Computed values

We ran HSE06 on r²SCAN+rVV10 geometries on a bilayer of boron phosphide on MoSSe (Se-Mo-S from the bottom) in AbA Ba stacking (sites lettered from the bottom, anions in capitals, strained to a common lattice) (remark: not checked against measurements) and found that its calculated band gap Eg is 1.28 eV.
When the band of the O-H stretch of OH bonded to Ga (2 modes per cell) at the reacting site before the step Ga-O-H* + HfCl4 → Ga-O-HfCl3* + HCl (earlier: GaMe3 binds at O-H and loses Me as CH4, then H2O replaces the grafted group's Me with OH, releasing CH4 (twice)) on α-cristobalite SiO2(101) surface with 4.9 single silanol groups per nm² (cell covering 1.6 square nanometres) is calculated with rev-vdW-DF2 (remark: such values missed their lab check in r2SCAN+rVV10), the intensity-weighted harmonic frequency ΣI_iω_i/ΣI_i is 3694 cm⁻¹.
When WSe2 (2H polytype, P63/mmc) containing 6.7×10²⁰ Sn atoms per cm³ on 4.17% of its W lattice sites (layered bulk, periodic neutral impurities, cell held at the host r2SCAN+rVV10 lattice, point group -6m2 at the dopant, SOC neglected) is calculated with LAK on r²SCAN+rVV10 geometries (remark: not checked against measurements; another form is close in energy, and other methods may prefer it), the shift on doping of the fourth-lowest level into which the conduction band edge splits (minority spin) is 0.384 eV and the spectral weight of the fourth-lowest level into which the conduction band edge splits (minority spin) is 7 %.
When CH3CHCH2* → CH2CHCH2* + H* on Si-terminated IrSi(011) (b < a < c) with 5.1 Cl nm⁻² preadsorbed (1.57 nm² of surface per periodic cell) is calculated with optB88-vdW//rev-vdW-DF2 (remark: the same calculation in rev-vdW-DF2 missed its lab check on clean surfaces' barriers; the layer rearranges into a higher form than its reference, and a lower one may exist), the activation energy from the adsorbed reactant is 0.48 eV, the Ea,rev (from separately adsorbed products) is 0.50 eV and the ΔEa,app (covered − clean), with gas-phase reference states is 0.41 eV.
When an ordered monolayer of the thiol C11H25NS (R-SH → RS* + H*, R = 11-aminoundecyl, H* on a surface anion) on bare monoclinic HfO2(001) is calculated with optB88-vdW on rev-vdW-DF2 geometries (remark: not checked against measurements; the surface may rebuild to a lower form; a small difference, which magnifies errors), the reaction energy per additional molecule as coverage goes from 2.53 to 3.79 nm⁻² (negative if favourable) is -3.2 eV.
When HI adsorbed on Al-terminated Al3Ta(110) precovered with 6.5 I per nm² (1.4 nm² of surface per periodic cell) is calculated with r²SCAN+rVV10//rev-vdW-DF2 (remark: the same calculation in rev-vdW-DF2 missed its lab check on clean surfaces; an adsorbed state may be short-lived; the layer has a lower arrangement that the search missed), the ΔΔE_ads vs. clean surface (positive = weaker binding) is 0.02 eV.
When an interstitial zinc atom (Zn_i) in Al8SbAs7 [F-43m, #216] (ordered compound, μi set to the pure elements) is calculated with hybrid DFT (HSE06) (remark: a lower state may be missing; not checked against measurements), the defect formation enthalpy with the Fermi energy at midgap is 1.95 eV, the preferred defect charge q with the electron chemical potential at mid-gap is 2 e, the formation energy at the VBM for charge state +2 is 0.28 eV, the formation energy at the VBM for charge state +1 is 1.23 eV and the formation energy at the VBM for charge state 0 is 2.37 eV.
When an O atom (bonded to 2 In, 1 Ga and 1 Zn; 2.84 Å from the defect) at an O vacancy (charge 0; the missing O was bonded to 3 In and 1 Ga; nearest metals Ga at 1.6 Å, In at 1.8 Å, In at 2.6 Å, In at 2.7 Å and Ga at 3.2 Å) in amorphous In-Ga-Zn oxide (In:Ga:Zn = 1:4:1) is calculated with LAK on r²SCAN geometries (remark: such values missed their lab check; a learned potential made the glass), the ¹⁷O quadrupole coupling constant (C_Q) is 2.39 MHz.
We ran optB88-vdW//rev-vdW-DF2 on the reaction SiH2I2* → SiHI2* + H* on Si-terminated NiSi2(111) precovered with 8.7 Cl per nm² (1.15 nm² cell) (remark: not checked against measurements; the surface itself rearranges; an adsorbed state may be short-lived) and found that its surface reaction energy ΔE, each adsorbate in its own cell is 1.03 eV.
When Zn-Sn co-doped wurtzite GaN with 25% Zn and 25% Sn on the cation sites (0 GPa, Ga24Zn12Sn12N48 quasirandom supercell, single configuration, one polar domain) is calculated with DFT (r2SCAN) (remark: not checked against measurements; the gap is narrow, which makes responses unsure), the e33 is 0.95 C/m2, the e31 is -0.46 C/m2, the e15 is -0.32 C/m2 and the e31,eff of a substrate-clamped thin film is -0.73 C/m2.
When the band of the bend of NH bonded to two Si (mixed with the rock of NH2 bonded to Si; the lower in wavenumber of 2 such; one mode per cell) at the reacting site before the step N-MoF5* + N2H4 → N-MoF4(NHNH2)* + HF (earlier: MoF6 binds at N-H and loses F as HF; one surface proton had also moved) on (0001) surface of β-Si3N4 bearing 6.0 NH2 and 6.0 NH per square nanometer (cell covering 1.5 square nanometres) is calculated with rev-vdW-DF2 (remark: such values missed their lab check in r2SCAN+rVV10), the wave number (harmonic) is 803 cm⁻¹.
We ran hybrid DFT (HSE06) on near-interface Ga_As in the pseudomorphic In0.5Ga0.5As/InP(001) heterostructure (In0.5Ga0.5As side of interface 1, d = 1.0 Å, NN = 1 Ga + 3 In) (remark: one site in one model; one charge is only metastable; this method missed its lab check) and found that its Fermi level position above the In0.5Ga0.5As VBM where the stable charge state changes between -1 and -2 is 0.86 eV, its energy from the -1/-2 defect transition level up to the In0.5Ga0.5As CBM is -0.35 eV, its Fermi level position above the InP VBM where the stable charge state changes between -1 and -2 is 1.33 eV and its energy from the -1/-2 defect transition level up to the InP CBM is -0.01 eV.
When manganese substituting for nitrogen (Mn_N) in niobium nitride (NbN) [P-6m2, #187] (chemical potentials bounded by the elemental phases or spontaneous vacancy formation, competing compounds not considered) is calculated with optB86b-vdW on r²SCAN geometries (remark: not checked against measurements), the defect formation energy of dissolved Mn, Nb-rich chemical potentials, bulk Mn reference is 4.56 eV and the defect formation energy of dissolved Mn, N-rich chemical potentials, bulk Mn reference is 7.23 eV.
We ran TASK on a near-interface P vacancy, Al2O3 on In-terminated (001) InP (1.9 Å into the InP from interface 2, the lower cation-terminated (001) face of InP against Al2O3, at a site bonded to 4 In) (remark: one site in one model; the defect moves or rebonds away from this site; includes a wider rearrangement of the stack; the same calculation in HSE06 missed its lab check) and found that its effective correlation energy U_eff at charge state +2 is -0.37 eV, its effective correlation energy U_eff at charge state +1 is 1.08 eV and its effective correlation energy U_eff at charge state 0 is 0.30 eV.
We ran r²SCAN+rVV10 on the reaction AlMe3 → AlMe2* + Me* (dissociative adsorption) on adsorbate-free Ni(111) (cell cross-section 0.83 nm² parallel to the surface) (remark: this method missed its lab check on barriers; a lower path may exist) and found that its activation energy with respect to the adsorbed reactant is 0.00 eV, its ETS − E(separated reactants) is -1.72 eV and its reverse barrier is 0.35 eV.
When the homogeneous gas reaction Ta(CH3)3Cl2 + O → Ta(CH2)(CH3)2Cl2 + OH (abstraction by O) is calculated with transition-state theory with Eckart tunneling on CCSD(T)//ωB97X-D3(BJ) (remark: not checked against measurements; in ωB97M-V at 300 °C it's limited by collisions, so only an upper bound; overstated, as the saddle lies below the reactants; the pair may be trapped as a complex; its basis overbinds saddles with such heavy atoms, so the barrier is probably too low), the log10 k at 100 °C (high-pressure limit, k in cm³ molecule⁻¹ s⁻¹) is -9.2, the log10 k at 200 °C (high-pressure limit, k in cm³ molecule⁻¹ s⁻¹) is -9.2, the log10 k at 300 °C (high-pressure limit, k in cm³ molecule⁻¹ s⁻¹) is -9.2 and the log10 k at 400 °C (high-pressure limit, k in cm³ molecule⁻¹ s⁻¹) is -9.1.